{"formula": "InAl3P3As", "sg": "P3m1", "xc": "DFT-LDA", "lowest zone-center optical phonon frequency (negative if imaginary) [cm⁻¹]": 54.88}
{"formula": "CdHgSTe", "sg": "Pmm2, No. 25", "case": "+1.6% isotropic strain within the (001) plane", "xc": "GGA-PBEsol", "lowest zone-center optical phonon frequency (negative if imaginary) [cm⁻¹]": 14.97}
{"formula": "Sc₆Al₂NO", "sg": "Fm-3m, No. 225", "xc": "HSEsol", "lowest zone-center optical phonon frequency (negative if imaginary) [cm⁻¹]": 128.8}
{"formula": "ZrTiPd intermetallic", "sg": "P4/nmm, No. 129", "case": "+0.8% isotropic strain within the (001) plane", "xc": "MACE-MPA-0 (machine-learned potential)", "lowest zone-center optical phonon frequency (negative if imaginary) [cm⁻¹]": 76.70}